## Ni4NaH8 (space group I-4m2)
r²SCAN results
calculated density: 4.15 g cm⁻³
decomposition energy ΔE_d (compound minus competing phases): 120 meV/atom
cohesive energy: 2.93 eV/atom
density of states at the Fermi level: 0.20 per eV per atom